Computed values

According to DFT (r2SCAN), Y2Ni4GaSn3 (space group P-4m2) has a hyperbolic bandwidth of 0.00 eV and a mean interband ε″ (800–2500 nm) of 28.

According to DFT (r2SCAN), Ca4RhAu (space group C2/c) has a hyperbolic bandwidth of 0.00 eV and a mean interband ε″ (800–2500 nm) of 33.

At the DFT (r2SCAN) level, NiPtZnAl (space group #99) shows a hyperbolic bandwidth of 0.00 eV and a mean interband ε″ (800–2500 nm) of 27.

According to DFT (r2SCAN), Sr2Cu4InSn3 (space group P-4m2) has a hyperbolic bandwidth of 0.00 eV and a mean interband ε″ (800–2500 nm) of 24.

At the DFT (r2SCAN) level, YPt4Zn8 (space group I4/mmm) shows a hyperbolic bandwidth of 0.00 eV and a mean interband ε″ (800–2500 nm) of 44.

At the DFT (r2SCAN) level, Ta₂Nb₆Mo (space group #2) shows a hyperbolic bandwidth of 0.00 eV and a mean interband ε″ (800–2500 nm) of 21.

At the DFT (r2SCAN) level, Mg₃Au₄Ge (space group #166) shows a hyperbolic bandwidth of 0.00 eV and a mean interband ε″ (800–2500 nm) of 53.

According to DFT (r2SCAN), Sr₂AgAu₃Ga₄ (space group #115) has a hyperbolic bandwidth of 0.00 eV and a mean interband ε″ (800–2500 nm) of 39.

According to DFT (r2SCAN), Ti₄PdAu (space group #123) has a hyperbolic bandwidth of 0.00 eV and a mean interband ε″ (800–2500 nm) of 39.

At the DFT (r2SCAN) level, ZrTa₃ (space group #65) shows a hyperbolic bandwidth of 0.00 eV and a mean interband ε″ (800–2500 nm) of 39.

At the DFT (r2SCAN) level, Ba₂Mg₅In₅ (space group #47) shows a hyperbolic bandwidth of 0.00 eV and a mean interband ε″ (800–2500 nm) of 41.

According to DFT (r2SCAN), Rh₃AuB (space group #166) has a hyperbolic bandwidth of 0.00 eV and a mean interband ε″ (800–2500 nm) of 54.

According to DFT (r2SCAN), Y6AsP3Se2 (space group C2/m) has a hyperbolic bandwidth of 0.00 eV and a mean interband ε″ (800–2500 nm) of 1.3.

At the DFT (r2SCAN) level, Ti₈Ni₃Pd (space group #123) shows a hyperbolic bandwidth of 0.00 eV and a mean interband ε″ (800–2500 nm) of 42.

At the DFT (r2SCAN) level, Y2PdPtGa4 (space group Amm2) shows a hyperbolic bandwidth of 0.00 eV and a mean interband ε″ (800–2500 nm) of 26.

According to DFT (r2SCAN), Ca₅Cu₂Cd (space group #140) has a hyperbolic bandwidth of 0.00 eV and a mean interband ε″ (800–2500 nm) of 35.

According to DFT (r2SCAN), CaAu₂InAl (space group #129) has a hyperbolic bandwidth of 0.00 eV and a mean interband ε″ (800–2500 nm) of 43.

At the DFT (r2SCAN) level, Sc₃ZrGe₂C₂ (space group #156) shows a hyperbolic bandwidth of 0.26 eV and a mean interband ε″ (800–2500 nm) of 17.

At the DFT (r2SCAN) level, La₅CuZn₄ (space group #123) shows a hyperbolic bandwidth of 0.00 eV and a mean interband ε″ (800–2500 nm) of 30.

According to DFT (r2SCAN), Pt₂Au₃ (space group #166) has a hyperbolic bandwidth of 0.00 eV and a mean interband ε″ (800–2500 nm) of 54.

According to DFT (r2SCAN), La₄Ag₃Au (space group #25) has a hyperbolic bandwidth of 0.00 eV and a mean interband ε″ (800–2500 nm) of 41.

According to DFT (r2SCAN), Ru₅Pt (space group #38) has a hyperbolic bandwidth of 0.00 eV and a mean interband ε″ (800–2500 nm) of 86.

According to DFT (r2SCAN), SrIr2In3 (space group Cmcm) has a hyperbolic bandwidth of 0.00 eV and a mean interband ε″ (800–2500 nm) of 36.

According to DFT (r2SCAN), ScVFe₂ (space group #123) has a hyperbolic bandwidth of 0.00 eV and a mean interband ε″ (800–2500 nm) of 32.

At the DFT (r2SCAN) level, Pd4Pt5Ge4 (space group I4/m) shows a hyperbolic bandwidth of 0.00 eV and a mean interband ε″ (800–2500 nm) of 42.

At the DFT (r2SCAN) level, In₇Ga₄ (space group #187) shows a hyperbolic bandwidth of 0.00 eV and a mean interband ε″ (800–2500 nm) of 99.

According to DFT (r2SCAN), SrRh₃Cu₂ (space group #191) has a hyperbolic bandwidth of 0.00 eV and a mean interband ε″ (800–2500 nm) of 56.

According to DFT (r2SCAN), Ca₂Ni₃RuSi₄ (space group #115) has a hyperbolic bandwidth of 0.00 eV and a mean interband ε″ (800–2500 nm) of 36.

According to DFT (r2SCAN), CaAu₂In (space group #194) has a hyperbolic bandwidth of 0.00 eV and a mean interband ε″ (800–2500 nm) of 44.

According to DFT (r2SCAN), Sr2Pd5Ag12 (space group R-3m) has a hyperbolic bandwidth of 0.00 eV and a mean interband ε″ (800–2500 nm) of 29.

At the DFT (r2SCAN) level, HfPd (space group #63) shows a hyperbolic bandwidth of 0.00 eV and a mean interband ε″ (800–2500 nm) of 43.

At the DFT (r2SCAN) level, Sc₆Au₅Zn (space group #65) shows a hyperbolic bandwidth of 0.00 eV and a mean interband ε″ (800–2500 nm) of 29.